Computed values

Within RPBE//rev-vdW-DF2, the reaction NiCp(NO)* → Ni(Cp)* + NO* on Ni/Si-terminated NiSi(111) precovered with 4.3 I per nm² (surface cell area 1.16 nm²) (remark: the layer rearranges into a higher form than its reference, and a lower one may exist; a lower path, on which other bonds change too, may exist) is found to have an activation energy (Ea) relative to the adsorbed reactant state of 0.55 eV, a transition-state energy referenced to the vapour-phase reactant of 0.59 eV and a transition-state energy relative to that on the clean surface, both referenced to the gas phase of 1.60 eV.
The N–S complex (N_As–S_As) in zincblende GaAs (charge 0, spin 1/2, about Cs symmetry, nucleus: Ga with 1 S at 2.42 Å and 3 As at 2.44 to 2.45 Å, 4.46 Å from the atom with the most spin) was studied in r²SCAN on HSE06 geometries (remark: this charge is never the stable one; probably depends on the cell's size; rough, as it's sensitive to the k-mesh; the isotropic part lacks core polarization; in a test radical the isotropic part was over 25% off the all-electron value), where its Fermi contact term for ⁶⁹Ga equals 182 MHz and its ⁶⁹Ga anisotropic hyperfine parameter b (A∥ = a + 2b) equals 5.55 MHz.